- Be$_3$Cd$_3$Se$_5$Te (space group #156): evGW0@r2SCAN calculated energy band gap 2.28 eV
- Be$_2$PN$_3$ (space group #36): sX-LDA calculated energy band gap 6.12 eV
- CaSc2Se4 (space group I422), on the lattice of CaAl2Se4: DD-r2SCANH calculated energy band gap 2.25 eV
- ZnLiLa$_2$Si$_2$ (space group #187): DFT-HSE06 calculated energy band gap 0.00 eV
- Zn$_2$CsBO$_3$Cl$_2$ (space group #155), (0001) plane strained biaxially by -1%: RS-DDH calculated energy band gap 7.68 eV
- ZnSiO$_3$ (space group #161): DFT-HSE06 calculated energy band gap 5.83 eV
- Ru$_2$CaSiGe (space group #107), lattice parameters set to CaCo$_2$SiGe values: DFT-HSE06 calculated energy band gap 0.00 eV
- Pd$_2$Al (space group #139), lattice parameters set to AlAu$_2$ values: HISS calculated energy band gap 0.00 eV
- HgCdSeTe (space group #25): DFT (LDA) calculated energy band gap 0.00 eV
- Rh$_4$ZrMg$_3$ (space group #123): HISS calculated energy band gap 0.00 eV
- BiCaPO$_6$ (space group #149): AM05 calculated energy band gap 1.65 eV
- InVPF$_6$ (space group #143): PBEsol+SOC calculated energy band gap 1.36 eV